r2SCAN predicts that Nb2TaTiC2N2 (R-3m) has a formation energy of -1.0 eV/atom.
r2SCANh gives SnGa2ZnP4 (I-4) a volume of 21 Å³/atom.
r2SCAN+rVV10 gives AlLiSiS4 (P-42c) a density of 1.76 g/cm³, an energy above competing phases of 108 meV/atom and a cohesive energy of 4.27 eV/atom.
r2SCAN gives Co5Mn4Ti3Ge4 (R3m) a volume of 12 Å³/atom.